PBE0-D3(BJ)/SMD//B3LYP-D4 with 12 explicit outer waters predicts that the aqueous half-reaction [MoF3(OH)(H2O)2] + e⁻ ⇌ [MoF3(OH)(H2O)2]⁻ (remark: the method's mean absolute error on like measurements is 0.19 V) has a standard-state reduction potential referenced to SHE of -0.05 V.